Simulation summary

1. CGeSi (space group P3m1): PET-OMat-S (machine-learned potential) min. optical phonon freq. at Γ (imag. as negative) 109.3 cm^-1
2. GaIn4N5 (space group I-4): DFT (PBEsol) elastic stiffness coefficient c44 90.07 GPa, VRH Poisson's ratio 0.316, calculated Vickers hardness (empirical relation) 9.118 GPa, vL (polycrystal) 5.739 km s⁻¹, shear sound speed (polycrystalline) 2.974 km s⁻¹, Debye temperature derived from elastic moduli 405.8 K
3. GaInSSe2TeZn (space group P1): DFT (PBEsol) vL (polycrystal) 3.526 km s⁻¹, shear sound speed (polycrystalline) 1.990 km s⁻¹, Debye temperature derived from elastic moduli 222.3 K
4. AtCl2Li3 (space group Imm2), biaxial ε∥ = -1.2%, (001) plane: r2SCAN meta-GGA longest Li–neighbour distance in the first coordination sphere 2.415 Å, strain perpendicular to the (001) plane 2.188 %
5. VW (space group P2_1/m): HSE06 hybrid DFT calculated energy band gap 0.0 eV
6. Sn3Ge8Si (space group P3m1): MACE-MPA-0 (machine-learned potential) min. optical phonon freq. at Γ (imag. as negative) 34.01 cm^-1
7. CuLaTe (space group P4/nmm): r2SCAN meta-GGA min. optical phonon freq. at Γ (imag. as negative) -59.23 cm^-1
8. Ba2Sr2P2O (space group I4/mmm): HSE06 hybrid DFT calculated energy band gap 1.3 eV
9. Ba2BiO5Sb (space group P2_1): vdW-DF3-opt1 CBM effective mass 0.59 m_e
10. Ruddlesden–Popper O7Sr3Ti2, under +0.75% shear between [100] and [001]: r2SCAN meta-GGA mean nearest-neighbour distance 2.109 Å, distance from oxygen to the closest atom in its first coordination shell 1.947 Å, longest O–neighbour distance in the first coordination sphere 1.985 Å
11. Rb3PSe4 (space group I-43m): DD-r2SCANH calculated minimum direct band gap 3.951 eV
12. BiBr6KNa2 (space group R3), biaxial ε∥ = +1.6%, (0001) plane: r2SCAN meta-GGA min. optical phonon freq. at Γ (imag. as negative) 44.79 cm^-1
13. Br3ClSb4Se4 (space group P3m1): rVV10 B0 27 GPa
14. BeHgMgS3 (space group Imm2): DFT (PBEsol) shear sound speed (polycrystalline) 2.258 km s⁻¹, Debye temperature derived from elastic moduli 277.3 K
15. AuCu3In2 (space group Amm2): DFT (PBEsol) formation energy 0.0 eV per atom
16. MnTe (space group F-43m): r2SCAN meta-GGA length of lattice vector a 6.380 Å, theoretical density 4.668 g/cc, mean nearest-neighbour distance 2.763 Å; vs expt.: a = 6.338 Å (α, zinc blende, 298 K); MnTe (hexagonal, P63/mmc): density = 6 g/cm³ (298 K)